Calculated properties

tetragonal MgSc2Se4 (I-42d)
functional: r2SCAN shifted to the HSE06 gap
calculated absorption onset relative to the band gap: 0.26 eV
lowest photon energy with direct absorption coefficient α_dir ≥ 10 μm⁻¹: 2.81 eV
linear absorption coefficient (direct transitions, 589 nm): 0.79 per μm
ideal solar cell efficiency for a 0.5 μm thick absorber with direct absorption only: 17.3 %

monoclinic Bi4Ca3Sr2 (P21/c)
functional: r2SCAN+rVV10 shifted to the HSE06 gap
calculated absorption onset relative to the band gap: 0.14 eV
lowest photon energy with direct absorption coefficient α_dir ≥ 10 μm⁻¹: 1.89 eV
linear absorption coefficient (direct transitions, 589 nm): 19 per μm
ideal solar cell efficiency for a 0.5 μm thick absorber with direct absorption only: 1.9 %

monoclinic At2F3Tl5 (C2/m)
functional: r2SCAN+rVV10 shifted to the HSE06 gap
calculated absorption onset relative to the band gap: 0.56 eV
lowest photon energy with direct absorption coefficient α_dir ≥ 10 μm⁻¹: 2.92 eV
linear absorption coefficient (direct transitions, 589 nm): 0.00 per μm
ideal solar cell efficiency for a 0.5 μm thick absorber with direct absorption only: 6.6 %

monoclinic AsBiTe3 (P21/m)
functional: r2SCAN shifted to the HSE06 gap with spin–orbit coupling
calculated absorption onset relative to the band gap: 0.21 eV
lowest photon energy with direct absorption coefficient α_dir ≥ 10 μm⁻¹: 0.86 eV
linear absorption coefficient (direct transitions, 589 nm): 73 per μm
ideal solar cell efficiency for a 0.5 μm thick absorber with direct absorption only: 12.3 %

monoclinic Ca2Cu2HfS5 (C2/m)
functional: r2SCAN shifted to the HSE06 gap
calculated absorption onset relative to the band gap: 0.24 eV
lowest photon energy with direct absorption coefficient α_dir ≥ 10 μm⁻¹: 2.95 eV
linear absorption coefficient (direct transitions, 589 nm): 4.2 per μm
ideal solar cell efficiency for a 0.5 μm thick absorber with direct absorption only: 22.7 %

trigonal HgNpS2 (P-3m1)
functional: r2SCAN+rVV10 shifted to the HSE06 gap
calculated absorption onset relative to the band gap: 0.23 eV
lowest photon energy with direct absorption coefficient α_dir ≥ 10 μm⁻¹: 1.52 eV
linear absorption coefficient (direct transitions, 589 nm): 11 per μm
ideal solar cell efficiency for a 0.5 μm thick absorber with direct absorption only: 25.6 %

monoclinic AgBaSeTe2Y (C2/m)
functional: r2SCAN+rVV10 shifted to the HSE06 gap
calculated absorption onset relative to the band gap: 0.75 eV
lowest photon energy with direct absorption coefficient α_dir ≥ 10 μm⁻¹: 3.10 eV
linear absorption coefficient (direct transitions, 589 nm): 0.62 per μm
ideal solar cell efficiency for a 0.5 μm thick absorber with direct absorption only: 16.1 %

triclinic C12H8Cl2N2O5 (P-1)
functional: r2SCAN+rVV10 shifted to the HSE06 gap
calculated absorption onset relative to the band gap: 0.97 eV
lowest photon energy with direct absorption coefficient α_dir ≥ 10 μm⁻¹: 3.46 eV
linear absorption coefficient (direct transitions, 589 nm): 0.00 per μm
ideal solar cell efficiency for a 0.5 μm thick absorber with direct absorption only: 3.0 %